First-principles data

Task: estimate the DFT (r2SCAN) result for FeCoNi2 in P4/mmm, tetragonal.
Answer: cell volume per atom 10.9 Å^3/atom